We ran ωB97X-D3(BJ) on gaseous Ga(SiH3)2⁺ (singlet, cation of: bis(silyl)gallium) and found that its distance from the gallium centre to a ligand silicon atom is 2.411 Å and its Si-Ga-Si bond angle is 180 degrees.
We ran RPBE//rev-vdW-DF2 on the reaction Mo(CH2CHCH2)Cp(CO)2(g) + 3/2 (CH3)2NNH2(g) → Mo(s) + 13/6 CH3CHCH2(g) + 3/2 CH3NCH2(g) + 3/2 HCN(g) + 2 CO(g) (remark: this method missed its lab check, putting depositions too far uphill) and found that its reaction energy without zero-point or thermal corrections is 2.21 eV, its reaction Gibbs energy at 200 °C with all gaseous species at partial pressures of 1 bar is -2.03 eV, its reaction Gibbs energy at 300 °C with all gaseous species at partial pressures of 1 bar is -2.82 eV and its reaction Gibbs energy at 400 °C with all gaseous species at partial pressures of 1 bar is -3.60 eV.
We ran r2SCAN+rVV10 on Hf0.5Zr0.5O2 with the monoclinic P21/c structure, Co acceptors on 9.38% of the cation sublattice, O-site vacancies (4.69%) providing charge compensation (stress-free, Zr15Hf14Co3O61 SQS supercell, one configuration) and found that its mean static k value at fixed strain is 17.6, its lowest eigenvalue of the clamped static dielectric tensor is 15.5, its second-largest principal static permittivity at constant strain is 18.3 and its ε_max^S (static, largest principal value) is 19.0.
When the reaction pyrrole → C4H4N* + H* (by C-H scission) on bare Cu(111) (0.88 nm² cell) is calculated with rev-vdW-DF2//r2SCAN+rVV10 (remark: not checked against measurements), the ΔE, separated reactants → adsorbed products, annealed surface is -0.03 eV.
When a near-interfacial C DB (three back bonds to Si) with added F in a stack of Al2O3 on (0001)-face 4H-SiC (1.0 Å inside 4H-SiC from interface 2, Al2O3/4H-SiC on the (000-1) C face) is calculated with r2SCAN (remark: one site in one model; the site was built around H, so may be tight; a lower structure may be missing; includes a wider rearrangement of the stack; not checked against measurements), the binding energy (positive if bound) relative to interstitial F 4.8 Å into the 4H-SiC (Fermi level at mid-gap of 4H-SiC) is 5.17 eV and the binding energy (positive if bound) relative to interstitial F 4.8 Å into the 4H-SiC (Fermi level at the CBM of 4H-SiC) is 5.17 eV.
We ran ωB97M-V/SMD//B3LYP-D4 on the intermediate state in Si-O bond cleavage by F⁻(aq) in SiO2 modeled as the cluster Si(OSiH3)(OH)2-OSiH3 (3 further explicit waters, etchant at 1 mol/L, associative path; at this point: adduct) and found that its Si-O WBO (bond to leaving group) is 0.65, its net atomic charge of the silicon centre from intrinsic atomic orbitals is 1.89 e, its leaving-oxygen IAO charge is -1.01 e and its WBI of the newly formed Si–F bond is 0.47.
When an O vacancy near the interface of amorphous Al2O3 on bixbyite In2O3(001) (1.2 Å into the amorphous Al2O3 from interface 1, total charge +2, reaction: H in the O vacancy + H on a nearby anion → the vacancy + H2) is calculated with HISS (remark: one path at one site in one model; not checked against measurements), the reverse barrier is 0.55 eV.
We ran B2GP-PLYP-D3(BJ)//ωB97X-D3(BJ) on the gas-phase DEA reaction BFBr2 + e⁻ → BBr2⁻ + F (remark: not checked against measurements) and found that its minimum energy thermochemically required for the reaction at 0 K is 5.46 eV.
We ran B2GP-PLYP-D3(BJ)//ωB97X-D3(BJ) on gaseous Rh(OH) (name: hydroxorhodium) (remark: not checked against measurements) and found that its VIE is 8.51 eV.
We ran HSE06 on r2SCAN geometries on 4H-SiC (P63mc) with As on 2.08% of the C sites (1.0×10²¹ cm⁻³) (periodic array of neutral dopants, site beside 4 Si (hexagonal), at the undoped r2SCAN lattice, site symmetry 3m, no spin-orbit coupling) (remark: this method missed its lab check; another form is close in energy, and other methods may prefer it) and found that its m*_opt ∥ c (undoped host, rigid bands, same n) is 0.616 m₀ and its rigid-band optical mass m*_opt perpendicular to c of the undoped crystal at matched electron density is 0.364 m₀.
We ran transition-state theory on CCSD(T)//PBE0-D3(BJ) on the gas-phase reaction Ti(NMe2)4 + HF → TiF(NMe2)3 + HNMe2 (remark: not checked against measurements; the reactants first form a complex; the barrier from the reactants' complex may be much higher) and found that its log10(k′/s⁻¹), with k′ the pseudo-first-order rate constant at 100 Pa co-reactant and 200 °C is 6.2, its log10(k′/s⁻¹), with k′ the pseudo-first-order rate constant at 100 Pa co-reactant and 300 °C is 5.6 and its log10(k′/s⁻¹), with k′ the pseudo-first-order rate constant at 100 Pa co-reactant and 400 °C is 5.1.
We ran rev-vdW-DF2//r2SCAN+rVV10 on the etch step (*Si)3Si• + IF5(g) → (*Si)3SiF + IF4(g) (the dangling bond taking F from IF5) on (111) surface of silicon with one F atop every top-layer Si atom (1.15 nm² supercell) (remark: r2SCAN+rVV10 missed its lab check on barriers; semilocal DFT tends to lower or remove radicals' barriers) and found that its intrinsic activation energy (relative to the adsorbed reactant) is -0.02 eV, its energy of the transition state relative to the isolated reactants is -0.34 eV, its ETS − E_products(ads) is 1.37 eV and its overall barrier including desorption (largest rise from any state to a later one) is 0.00 eV.
We ran optB88-vdW//rev-vdW-DF2 on Rh(C2H5)(PF3)2 adsorbed on Rh(111) (remark: the same calculation in rev-vdW-DF2 missed its lab check; some starts fell apart, so it may be short-lived) and found that its formation energy (reference states: Rh(s), CH4(g), HF(g), PH3(g), H2(g)) is -4.28 eV.
We ran r2SCAN+rVV10 on the reaction O-MoCl4* + H2O → O-MoCl3(OH)* + HCl (co-reactant's ligand exchange; following O-H* + MoCl5 → O-MoCl4* + HCl; the grafted Mo is bonded to two O of the surface) on hydroxylated m-HfO2(-111) with 2.3 terminal and 2.3 bridging OH groups per nm² (1.31 nm² supercell) (remark: not checked against measurements) and found that its E_ads before reaction (negative = bound) is -1.43 eV, its reaction energy ΔE, separated reactants → separated products is 0.41 eV, its energy change from the separated reactants to the separated products, at the energetically preferred site found is -0.14 eV, its product-complex energy relative to the separated reactants (products adsorbed, not yet desorbed) is 0.11 eV and its E_des of the gaseous product is 0.31 eV.
We ran ωB97M-V/SMD//B3LYP-D4 on the aqueous oxidation of the Si-Ge bond of SiH(GeH3)F-GeH3 (a cluster model of SiGe) by peracetic acid (3 further explicit waters, etchant at 1 mol/L, multistep oxidation) (remark: this method missed its lab check) and found that its ΔGRC relative to isolated reactants (T = 25 °C) is 23.2 kJ mol⁻¹, its ΔGIM relative to the sum of the isolated reactants (adduct intermediate, T = 25 °C) is 39.7 kJ mol⁻¹, its Gibbs energy of the second transition state relative to the separated reactants (Ge-O forms, Si-Ge breaks, O-O breaks and 2 H transfers, 25 °C) is 77.0 kJ/mol and its product-complex free energy at 25 °C, referenced to the free reactants is -441.5 kJ mol⁻¹.
We ran ωB97M-V//ωB97X-D3(BJ) on the gas-phase DEA reaction SiF2I + e⁻ → SiF2 + I⁻ (remark: not checked against measurements) and found that its minimum energy thermochemically required for the reaction at 0 K is -2.01 eV.